rev-vdW-DF2 gives CH3CH2CH2 adsorbed on the Al/Ru termination of RuAl(110) a minimum adsorbate–surface C–Ru distance of 2.22 Å, a minimum adsorbate–surface C–Al distance of 2.41 Å, a minimum adsorbate–surface H–Ru distance of 1.81 Å, a longest intra-adsorbate C-H bond length of 1.22 Å and a max. C-C bond length (adsorbate) of 1.53 Å.